DFT results

With PET-OMat-S (machine-learned potential), we obtain for the (100) face of O8Sr3V2 (space group C2) (film 13.1 angstroms in thickness) an E_surf of 0.6 J/m2.
Calculations on the (101) face of Ag4Au5Ge (space group P4/mmm) (film 5.7 angstroms in thickness) with MS-B86bl (remark: doubtful: it includes the strain energy of another functional's geometry) yield an E_surf of 0.7 J/m2.
With r²SCAN, we obtain for the (100) face of GeLa4Sb (space group P2_1/m) (film 12.2 angstroms in thickness) an E_surf of 1.0 J/m2.
With PET-OMat-S (machine-learned potential), we obtain for the (100) face of CoGe2RuSr (space group I-4m2) (film 6.2 angstroms in thickness) an E_surf of 1.3 J/m2.
Calculations on the (11-20) face of Ag2Al4CuIr (space group P3m1) (film 8.4 angstroms in thickness) with GGA-PBEsol (remark: doubtful: the cells may differ in a second way, such as a distortion that only some of them made, so their differences needn't come from the stated change) yield an E_surf of 1.4 J/m2.
Calculations on the (100) face of AgCl7Rb2 (space group C2/m) (film 10.0 angstroms in thickness) with HSE yield an E_surf of 0.1 J/m2.
With MACE-MPA-0 (machine-learned potential), we obtain for the (10-11) surface of Hf4C3 (space group R-3m) (14.1 Å film) an E_surf of 2.9 J/m2.
Calculations on the (101) face of Mo5TaW4 (space group P4/mmm) (film 12.4 angstroms in thickness) with EAM (force field) yield an E_surf of 2.7 J/m2.
Calculations on the (11-20) face of Co2Rh3Ru3 (space group R-3m) (film 4.0 angstroms in thickness) with GGA-PBEsol yield an E_surf of 2.9 J/m2.
Calculations on the (10-11) face of AlB2-type B2Ta (space group P6/mmm) (film 12.4 angstroms in thickness) with r2SCAN+SOC yield an E_surf of 1.5 J/m2.
With HISS, we obtain for the (110) surface of BaCuAs (space group I41md) (9.4 Å film) (remark: doubtful: it includes the strain energy of another functional's geometry) an E_surf of 0.6 J/m2.
Calculations on the (001) face of As2Ni4Sc (space group P4_2/mnm) (film 9.3 angstroms in thickness) with HISS (remark: doubtful: it includes the strain energy of another functional's geometry) yield an E_surf of 1.8 J/m2.
Calculations on the (11-20) face of GaSrZn (space group P6_3/mmc) (film 4.5 angstroms in thickness) with HSE (remark: doubtful: it includes the strain energy of another functional's geometry) yield an E_surf of 0.8 J/m2.
Calculations on the (110) surface of Ca3Zn2Ge4 (space group C2/m) (11.7 Å film) with SG4 (remark: doubtful: it includes the strain energy of another functional's geometry) yield an E_surf of 0.9 J/m2.
With r2SCAN+SOC, we obtain for the (100) face of Ag3Zr4 (space group I4/mmm) (film 8.4 angstroms in thickness) (remark: doubtful: it includes the strain energy of another functional's geometry) an E_surf of 1.8 J/m2.
With GGA-PBEsol, we obtain for the (110) face of Ba2O7Ta2 (space group C2/m) (film 6.2 angstroms in thickness) an E_surf of 0.5 J/m2.
With rev-vdW-DF2+U+SOC, we obtain for the (101) face of B2Fe2Gd (space group I4/mmm) (film 10.0 angstroms in thickness) (remark: doubtful: it includes the strain energy of another functional's geometry) an E_surf of 2.7 J/m2.
Calculations on the (110) face of Sc4Y (space group I4/mmm) (film 4.7 angstroms in thickness) with HSE (remark: doubtful: it includes the strain energy of another functional's geometry) yield an E_surf of 1.0 J/m2.
Calculations on the (10-11) surface of ilmenite-type ZnTiO3 (space group R-3) (4.2 Å film) with HSE yield an E_surf of 0.7 J/m2.
With r2SCAN+rVV10, we obtain for the (001) surface of Ta2Cr (space group I4/mmm) (14.5 Å film) an E_surf of 3.0 J/m2.
Calculations on the (100) face of Ir4Pt5 (space group I4/mmm) (film 4.1 angstroms in thickness) with PET-OMat-S (machine-learned potential) yield an E_surf of 2.1 J/m2.
With HSE, we obtain for the (11-20) face of AgAl4Co2Ir (space group R-3m) (film 4.2 angstroms in thickness) (remark: doubtful: it includes the strain energy of another functional's geometry) an E_surf of 1.7 J/m2.
Calculations on the (11-20) face of Al2IrLa (space group R3m) (film 8.7 angstroms in thickness) with HISS+SOC (remark: doubtful: it includes the strain energy of another functional's geometry) yield an E_surf of 1.4 J/m2.
Calculations on the (100) surface of AgIn8 (space group I4/mmm) (4.9 Å film) with r2SCAN+rVV10 (remark: doubtful: it includes the strain energy of another functional's geometry) yield an E_surf of 0.6 J/m2.